Simulation summary

When the point defect P_Te (next to 6 Ca) in strontium calcium telluride (SrCa₂Te₃) in P3̄m1 (dopant: P, 16.7%) is calculated with r2SCAN meta-GGA, the net spin magnetization integrated over the cell is 1 μB.
We ran PET-OMat-S (machine-learned potential) on BiSbP₂Te₆ in Cm (remark: doubtful: it includes the strain energy of another functional's geometry) and found that its enthalpy of formation is 0.02 eV per atom.
When intermetallic La₂Ir in P3̄m1 is calculated with r2SCAN meta-GGA, the DOS near E_F (about ±0.4 eV) is 0.790 states/eV per atom.
When silver phosphide (Ag₈P) in I4/mmm is calculated with OFR2 (remark: doubtful: it includes the strain energy of another functional's geometry), the enthalpy of formation is 0.08 eV per atom.
When the point defect Pt_Al in tungsten aluminum oxide (WAlO₄) in C2/m (1 of 8 replaced) is calculated with HSE06 hybrid DFT, the calculated maximum gap around the Fermi energy is 0.945 eV, the calculated highest occupied to lowest unoccupied eigenvalue gap is 0.666 eV, the net spin magnetization integrated over the cell is 0.999 μB and the largest on-site spin moment is 0.406 μB.
We ran TM on the neutral point defect Au_In in intermetallic Au₄Cu₃In in C2/m (32 atoms per supercell) (remark: doubtful) and found that its DOS near E_F (about ±0.4 eV) is 0.321 states/eV per atom.
When the neutral point defect V_Ni (site 3 of 5) in iron nickel silicide (FeNi₁₄Si) in P4/mmm (32 atoms per supercell) is calculated with DFT (PBEsol), the DOS near E_F (about ±0.4 eV) is 1.291 states/eV per atom, the spin polarization ratio near the Fermi energy is -47.32 %, the net spin magnetization integrated over the cell is 18.03 μB and the largest on-site spin moment is 2.740 μB.
We ran HSE06 hybrid DFT on the (101̄0) Zn₃S₂Se surface in P31m (11.5 Å thick film) and found that its specific surface energy is 0.35 J/m2.
When strontium palladium copper arsenide (Sr₂PdCuAs₄) in Amm2 is calculated with r2SCAN meta-GGA, the enthalpy of formation is -0.80 eV per atom.
We ran r2SCAN meta-GGA on the (010) surface of lead zinc sulfide (Pb₃Zn₂S₅) in C2/m (6.1 Å thick film) and found that its CBM depth below vacuum is 4.17 eV.
We ran r2SCAN meta-GGA on the point defect Hf_Y in CrB-type YSi in Cmcm (1 of 16 replaced) and found that its unit cell dimension a is 4.251 Å, its b-axis lattice constant is 10.51 Å, its lattice constant c is 3.830 Å, its mean dopant-site bond length (CN = 7) is 2.918 Å and its atomic volume change ΔΩ/Ω_0 is -1.594 %.
When the (100) surface of barium indium telluride (BaIn₂Te₄) in P4/nbm (12.7 Å thick film) is calculated with DFT (PBEsol), the specific surface energy is 0.23 J/m2.
We ran r2SCAN+D3(BJ)-ATM on gallium titanium oxide (Ga₂Ti₂O₇) in P2₁/c and found that its enthalpy of formation is -2.68 eV per atom.
When Lu substituting for Zr in ZrO2 in P42/nmc (1 in 8) is calculated with r2SCAN meta-GGA, the net spin magnetization integrated over the cell is 0.969 μB and the largest on-site spin moment is 0.060 μB.
When Cl substituting for Se (site 2 of 2) in a sheet of Mo4S5Se2Te (1 in 8) is calculated with HSE06 hybrid DFT, the unit cell dimension a is 3.230 Å, the b-axis lattice constant is 11.14 Å, the thickness t measured between outermost atomic centres is 3.637 Å, the mean dopant-site bond length (CN = 3) is 2.580 Å and the per-atom area change ΔA/A_0 is 0.113 %.
When the point defect S_O (site 2 of 3) in lead titanium oxide (PbTiO₃) in C2/c (1 of 24 replaced) is calculated with HISS, the calculated maximum gap around the Fermi energy is 4.230 eV and the calculated highest occupied to lowest unoccupied eigenvalue gap is 4.230 eV.
When the neutral point defect Ba_Ca in intermetallic BaSr₄Ca₄ in I4/mmm (27-atom cell, chemical potentials of the pure elements) is calculated with MS-B86bl (remark: doubtful: it includes the strain energy of another functional's geometry), the E_f is 0.19 eV.
We ran HISS on the point defect Pb_Sn in tin telluride (SnTe) in Pnma (1 of 16 replaced) and found that its calculated maximum gap around the Fermi energy is 0.758 eV and its calculated highest occupied to lowest unoccupied eigenvalue gap is 0.758 eV. In experiments on undoped SnTe (rock salt), the band gap is 0.18 eV (300 K, direct).
When strontium cobalt boride (SrCo₃B₂) in P6/mmm is calculated with DFT (PBEsol), the DOS near E_F (about ±0.4 eV) is 0.522 states/eV per atom.
When the point defect Ag_Pd (site 1 of 4) in intermetallic PtPd₉Zn₂ in P4/mmm (1 of 36 replaced) is calculated with HSE06 hybrid DFT, the DOS near E_F (about ±0.4 eV) is 0.723 states/eV per atom.
When the (100) In₄PAs₂Sb surface in I4̄2m (9.2 Å thick film) is calculated with r2SCAN+D3(BJ), the calculated energy gap is 0.00 eV.
We ran DFT-LDA on the (100) RbMoPO₅Cl surface in P4/nmm (6.5 Å thick film) and found that its total magnetic moment per atom is 0.11 μB/atom.
When lanthanum platinum arsenide (LaPtAs) in P6₃/mmc is calculated with HISS, the DOS near E_F (about ±0.4 eV) is 0.212 states/eV per atom.
We ran DFT (PBEsol) on the neutral point defect V_S (site 1 of 6) in magnesium cadmium zinc sulfide (MgCdZn₄S₆) in P3m1 (36 atoms per supercell) and found that its calculated maximum gap around the Fermi energy is 1.632 eV and its calculated highest occupied to lowest unoccupied eigenvalue gap is 1.632 eV.